Hg₃Na₂S₄ [Pbca, No. 61]; r2SCAN; cell volume per atom: 24 Å^3/atom
C₁₀H₁₅N₃OS [P1̄, No. 2]; r2SCAN+rVV10; effective mass mn* for electrons 4° away from [101]: 2.8 mₑ; effective mass mn* for electrons 21° away from [101̄]: 7.6 mₑ; effective electron mass at 4° to the b* axis: 31 mₑ
CuS₂Sc₄ [Cmcm, No. 63]; r2SCAN; copper electric field gradient (Vzz): -3.90 ×10²¹ V/m²; electric field gradient asymmetry η at the copper nucleus: 0.07; unsigned quadrupole coupling constant (QCC) of Cu: 20.7 MHz; highest zero-field quadrupole resonance frequency of the Cu nuclei: 10.4 MHz; sulfur electric field gradient (Vzz): -0.14 ×10²¹ V/m²; electric field gradient asymmetry η at the sulfur nucleus: 0.26
Ba3Ge2P4 [C2/c]; r2SCAN+rVV10; germanium electric field gradient (Vzz): -4.82 ×10²¹ V/m²; electric field gradient asymmetry η at the germanium nucleus: 0.89; unsigned quadrupole coupling constant (QCC) of Ge: 22.8 MHz; highest zero-field quadrupole resonance frequency of the Ge nuclei: 3.55 MHz
BiPSnSr₂ [P2₁/m, No. 11]; r2SCAN+rVV10; Sn–P nearest-neighbor distance: 2.60 angstrom; Sr–P nearest-neighbor distance: 2.94 angstrom; Sn–Bi nearest-neighbor distance: 2.97 angstrom
Cs2Rb2BeSb2 [R-3m]; r2SCAN+rVV10; per-atom electron population of the occupied Cs(5p) states: 6.0; DOS-weighted average of E − E_VBM over occupied Cs 5p states: -9.39 eV; per-atom electron population of the occupied Rb(4p) states: 6.0; DOS-weighted average of E − E_VBM over occupied Rb 4p states: -11.86 eV; per-atom electron population of the occupied Sb(5s) states: 1.6; DOS-weighted average of E − E_VBM over occupied Sb 5s states: -7.70 eV
As₃Ba₅O₁₂S [P2₁/m, No. 11]; r2SCAN; hydrostatic pressure coefficient of the energy gap: 28.7 meV/GPa; theoretical volumetric deformation potential of the energy gap: -1.67 eV; theoretical volume deformation potential of the minimum direct band gap: -1.61 eV; logarithmic volume derivative of the magnetic moment: -0.08; bulk modulus B: 58.4 GPa
Ge₂Pd [Cmce, No. 64]; r2SCAN; average QTAIM atomic volume of Pd: 17.4 Å3; average QTAIM atomic volume of Ge: 17.4 Å3
Rh2CuZn3 [Cmmm]; r2SCAN; rhodium electric field gradient (Vzz): 1.42 ×10²¹ V/m²; electric field gradient asymmetry η at the rhodium nucleus: 0.06; copper electric field gradient (Vzz): 4.47 ×10²¹ V/m²; electric field gradient asymmetry η at the copper nucleus: 0.16; unsigned quadrupole coupling constant (QCC) of Cu: 23.8 MHz; highest zero-field quadrupole resonance frequency of the Cu nuclei: 11.9 MHz
Cd₂Se₃Zn [Imm2, No. 44]; r2SCAN+rVV10 shifted to the HSE06 gap; long-wavelength refractive index: 2.49; optical permittivity ε_opt: 6.20; refractive index n (λ = 589 nm): 2.73; static electronic birefringence: 0.013; birefringence at a wavelength of 589 nm: 0.044; optical absorption edge at 1 μm⁻¹ (direct transitions only): 1.77 eV
C₁₄H₁₄O₄ [P1̄, No. 2]; r2SCAN+rVV10; average QTAIM atomic volume of C: 9.2 Å3; average QTAIM atomic volume of H: 5.8 Å3; average QTAIM atomic volume of O: 15.7 Å3
Ba₉Ge₄O [I4/m, No. 87]; r2SCAN; cell volume per atom: 36 Å^3/atom
Co₂CsF₆ [I4₁/amd, No. 141]; r2SCAN+U; cell volume per atom: 15 Å^3/atom
CuPdSi₂Sr [I4̄m2, No. 119]; r2SCAN (remark: metallic, and in good metals electrons carry most of the heat); Pugh ratio (K/G): 1.89; longitudinal acoustic velocity: 5.37 km/s; sound velocity vT (shear mode): 2.99 km/s; mean sound speed: 3.33 km/s; TD: 379 K; minimum lattice thermal conductivity κ_min: 0.92 W/m·K
CaO₄₈P₁₂SrZr₈ [P1̄, No. 2]; r2SCAN; effective electron mass at 18° to the b* axis: 9.2 mₑ; electron effective mass in a direction tilted 7 degrees from the a axis: 31 mₑ
Cs₂KSe₄U [P2/m, No. 10]; r2SCAN+rVV10; separation of the two highest valence bands in the VBM spin channel: 0.15 eV